crystal, space group, case, theory, exfoliation energy in HSE06 without a dispersion term [meV/Å²]
CsYSn4S10, P-1, "scheme: MBD-FI, parts: layers", HSE06 without dispersion (on r²SCAN+rVV10's structures), -2.3